First-principles data

At the a collision-limit estimate on ωB97M(2)//PBE0-D3(BJ) level, the gas-phase reaction ZrCl(OiPr)3 → Zr(OiPr)3 + Cl (remark: not checked against measurements) shows a common logarithm of an upper bound on the high-pressure-limit rate constant in s⁻¹ at 200 °C of -37.7, a common logarithm of an upper bound on the high-pressure-limit rate constant in s⁻¹ at 300 °C of -27.9 and a common logarithm of an upper bound on the high-pressure-limit rate constant in s⁻¹ at 400 °C of -21.1.
According to a collision-limit estimate on ωB97M-V//PBE0-D3(BJ), the gas-phase reaction AlMe2F → AlMe2 + F (remark: not checked against measurements) has a common logarithm of an upper bound on the high-pressure-limit rate constant in s⁻¹ at 200 °C of -58.0, a common logarithm of an upper bound on the high-pressure-limit rate constant in s⁻¹ at 300 °C of -45.0 and a common logarithm of an upper bound on the high-pressure-limit rate constant in s⁻¹ at 400 °C of -35.9.
At the a collision-limit estimate on PBE0-D3(BJ) level, the gas-phase reaction In(NMe2)(OH)2 → In(OH)2 + NMe2 (remark: not checked against measurements) shows a common logarithm of an upper bound on the high-pressure-limit rate constant in s⁻¹ at 200 °C of -3.7, a common logarithm of an upper bound on the high-pressure-limit rate constant in s⁻¹ at 300 °C of 0.3 and a common logarithm of an upper bound on the high-pressure-limit rate constant in s⁻¹ at 400 °C of 3.1.
According to a collision-limit estimate on PBE0-D3(BJ), the gas-phase reaction In(guan)3 → In(guan)2 + guan (guan: N,N'-diisopropyl-2-dimethylamidoguanidinato) (remark: not checked against measurements) has a common logarithm of an upper bound on the high-pressure-limit rate constant in s⁻¹ at 200 °C of -12.1, a common logarithm of an upper bound on the high-pressure-limit rate constant in s⁻¹ at 300 °C of -6.0 and a common logarithm of an upper bound on the high-pressure-limit rate constant in s⁻¹ at 400 °C of -1.7.
According to a collision-limit estimate on CCSD(T)//PBE0-D3(BJ), the gas-phase reaction InCl3(thf) → InCl3 + THF (thf: tetrahydrofuran) (remark: not checked against measurements) has a common logarithm of an upper bound on the high-pressure-limit rate constant in s⁻¹ at 200 °C of 5.3, a common logarithm of an upper bound on the high-pressure-limit rate constant in s⁻¹ at 300 °C of 7.5 and a common logarithm of an upper bound on the high-pressure-limit rate constant in s⁻¹ at 400 °C of 9.1.
At the a collision-limit estimate on CCSD(T)//PBE0-D3(BJ) level, the gas-phase reaction SiI4 → SiI3 + I (remark: not checked against measurements) shows a common logarithm of an upper bound on the high-pressure-limit rate constant in s⁻¹ at 200 °C of -12.0, a common logarithm of an upper bound on the high-pressure-limit rate constant in s⁻¹ at 300 °C of -6.8 and a common logarithm of an upper bound on the high-pressure-limit rate constant in s⁻¹ at 400 °C of -3.1.
According to a collision-limit estimate on CCSD(T)//PBE0-D3(BJ), the gas-phase reaction AlMe2(OEt) → AlMe2 + OEt (remark: not checked against measurements) has a common logarithm of an upper bound on the high-pressure-limit rate constant in s⁻¹ at 200 °C of -35.6, a common logarithm of an upper bound on the high-pressure-limit rate constant in s⁻¹ at 300 °C of -26.1 and a common logarithm of an upper bound on the high-pressure-limit rate constant in s⁻¹ at 400 °C of -19.3.
At the a collision-limit estimate on ωB97M-V//PBE0-D3(BJ) level, the gas-phase reaction TiCl3(NEt2) → TiCl2(NEt2) + Cl (remark: not checked against measurements) shows a common logarithm of an upper bound on the high-pressure-limit rate constant in s⁻¹ at 200 °C of -25.7, a common logarithm of an upper bound on the high-pressure-limit rate constant in s⁻¹ at 300 °C of -18.2 and a common logarithm of an upper bound on the high-pressure-limit rate constant in s⁻¹ at 400 °C of -13.0.
At the a collision-limit estimate on r²SCAN-D4//PBE0-D3(BJ) level, the gas-phase reaction SbMe2(iPr) → SbMe2 + iPr (remark: not checked against measurements) shows a common logarithm of an upper bound on the high-pressure-limit rate constant in s⁻¹ at 200 °C of -1.9, a common logarithm of an upper bound on the high-pressure-limit rate constant in s⁻¹ at 300 °C of 1.9 and a common logarithm of an upper bound on the high-pressure-limit rate constant in s⁻¹ at 400 °C of 4.5.
At the a collision-limit estimate on CCSD(T)//PBE0-D3(BJ) level, the gas-phase reaction SnMe2Cl2 → SnMe2Cl + Cl (remark: not checked against measurements) shows a common logarithm of an upper bound on the high-pressure-limit rate constant in s⁻¹ at 200 °C of -26.0, a common logarithm of an upper bound on the high-pressure-limit rate constant in s⁻¹ at 300 °C of -18.4 and a common logarithm of an upper bound on the high-pressure-limit rate constant in s⁻¹ at 400 °C of -13.2.
At the a collision-limit estimate on PBE0-D3(BJ) level, the gas-phase reaction AlMeCl2(NH3) → AlMeCl2 + NH3 (remark: not checked against measurements) shows a common logarithm of an upper bound on the high-pressure-limit rate constant in s⁻¹ at 200 °C of 2.4, a common logarithm of an upper bound on the high-pressure-limit rate constant in s⁻¹ at 300 °C of 4.9 and a common logarithm of an upper bound on the high-pressure-limit rate constant in s⁻¹ at 400 °C of 6.7.
According to a collision-limit estimate on PBE0-D3(BJ), the gas-phase reaction Ge(OAc)2 → Ge(OAc) + OAc (remark: not checked against measurements) has a common logarithm of an upper bound on the high-pressure-limit rate constant in s⁻¹ at 200 °C of -22.7, a common logarithm of an upper bound on the high-pressure-limit rate constant in s⁻¹ at 300 °C of -15.3 and a common logarithm of an upper bound on the high-pressure-limit rate constant in s⁻¹ at 400 °C of -10.1.
According to a collision-limit estimate on ωB97M-V//PBE0-D3(BJ), the gas-phase reaction Mo(O)H4 → Mo(O)H3 + H (remark: not checked against measurements; a structure keeps a stray imaginary mode) has a common logarithm of an upper bound on the high-pressure-limit rate constant in s⁻¹ at 200 °C of -10.9, a common logarithm of an upper bound on the high-pressure-limit rate constant in s⁻¹ at 300 °C of -5.9 and a common logarithm of an upper bound on the high-pressure-limit rate constant in s⁻¹ at 400 °C of -2.5.
At the a collision-limit estimate on PBE0-D3(BJ) level, the gas-phase reaction Mn(Me-amd)2 → Mn(Me-amd) + Me-amd (Me-amd: N,N'-dimethylacetamidinato) (remark: not checked against measurements) shows a common logarithm of an upper bound on the high-pressure-limit rate constant in s⁻¹ at 200 °C of -20.6, a common logarithm of an upper bound on the high-pressure-limit rate constant in s⁻¹ at 300 °C of -13.6 and a common logarithm of an upper bound on the high-pressure-limit rate constant in s⁻¹ at 400 °C of -8.6.
According to a collision-limit estimate on r²SCAN-D4//PBE0-D3(BJ), the gas-phase reaction TaHF4 → TaF4 + H (remark: not checked against measurements) has a common logarithm of an upper bound on the high-pressure-limit rate constant in s⁻¹ at 200 °C of -14.8, a common logarithm of an upper bound on the high-pressure-limit rate constant in s⁻¹ at 300 °C of -9.3 and a common logarithm of an upper bound on the high-pressure-limit rate constant in s⁻¹ at 400 °C of -5.4.
At the a collision-limit estimate on PBE0-D3(BJ) level, the gas-phase reaction TiPh(NMe2)3 → Ti(NMe2)3 + Ph (remark: not checked against measurements) shows a common logarithm of an upper bound on the high-pressure-limit rate constant in s⁻¹ at 200 °C of -14.6, a common logarithm of an upper bound on the high-pressure-limit rate constant in s⁻¹ at 300 °C of -8.7 and a common logarithm of an upper bound on the high-pressure-limit rate constant in s⁻¹ at 400 °C of -4.5.
At the a collision-limit estimate on CCSD(T)//PBE0-D3(BJ) level, the gas-phase reaction TiCp2Me2 → TiCpMe2 + Cp (remark: not checked against measurements) shows a common logarithm of an upper bound on the high-pressure-limit rate constant in s⁻¹ at 200 °C of -15.4, a common logarithm of an upper bound on the high-pressure-limit rate constant in s⁻¹ at 300 °C of -8.9 and a common logarithm of an upper bound on the high-pressure-limit rate constant in s⁻¹ at 400 °C of -4.3.
At the a collision-limit estimate on PBE0-D3(BJ) level, the gas-phase reaction Cd(OMe)2 → Cd(OMe) + OMe (remark: not checked against measurements) shows a common logarithm of an upper bound on the high-pressure-limit rate constant in s⁻¹ at 200 °C of -9.0, a common logarithm of an upper bound on the high-pressure-limit rate constant in s⁻¹ at 300 °C of -4.2 and a common logarithm of an upper bound on the high-pressure-limit rate constant in s⁻¹ at 400 °C of -0.8.
At the a collision-limit estimate on ωB97M(2)//PBE0-D3(BJ) level, the gas-phase reaction Hf(MeCp)(OtBu)3 → Hf(MeCp)(OtBu)2 + OtBu (remark: not checked against measurements) shows a common logarithm of an upper bound on the high-pressure-limit rate constant in s⁻¹ at 200 °C of -33.0, a common logarithm of an upper bound on the high-pressure-limit rate constant in s⁻¹ at 300 °C of -23.6 and a common logarithm of an upper bound on the high-pressure-limit rate constant in s⁻¹ at 400 °C of -17.0.
At the a collision-limit estimate on ωB97M-V//PBE0-D3(BJ) level, the gas-phase reaction CdEt → Cd + Et (remark: not checked against measurements) shows a common logarithm of an upper bound on the high-pressure-limit rate constant in s⁻¹ at 200 °C of 12.7.
At the a collision-limit estimate on ωB97M(2)//PBE0-D3(BJ) level, the gas-phase reaction LaCl3(C2H4) → LaCl3 + C2H4 (remark: not checked against measurements) shows a common logarithm of an upper bound on the high-pressure-limit rate constant in s⁻¹ at 200 °C of 9.0, a common logarithm of an upper bound on the high-pressure-limit rate constant in s⁻¹ at 300 °C of 10.2 and a common logarithm of an upper bound on the high-pressure-limit rate constant in s⁻¹ at 400 °C of 11.1.
According to a collision-limit estimate on PBE0-D3(BJ), the gas-phase reaction GeCl3(NHiPr) → GeCl3 + NHiPr (remark: not checked against measurements) has a common logarithm of an upper bound on the high-pressure-limit rate constant in s⁻¹ at 200 °C of -14.8, a common logarithm of an upper bound on the high-pressure-limit rate constant in s⁻¹ at 300 °C of -8.7 and a common logarithm of an upper bound on the high-pressure-limit rate constant in s⁻¹ at 400 °C of -4.4.
At the a collision-limit estimate on r²SCAN-D4//PBE0-D3(BJ) level, the gas-phase reaction BBr3(thf) → BBr3 + THF (thf: tetrahydrofuran) (remark: not checked against measurements; at the collision or kT/h limit) shows a common logarithm of an upper bound on the high-pressure-limit rate constant in s⁻¹ at 400 °C of 13.1.
At the a collision-limit estimate on PBE0-D3(BJ) level, the gas-phase reaction GaF3(NHMe2) → GaF3 + HNMe2 (remark: not checked against measurements) shows a common logarithm of an upper bound on the high-pressure-limit rate constant in s⁻¹ at 200 °C of -0.9, a common logarithm of an upper bound on the high-pressure-limit rate constant in s⁻¹ at 300 °C of 2.4 and a common logarithm of an upper bound on the high-pressure-limit rate constant in s⁻¹ at 400 °C of 4.7.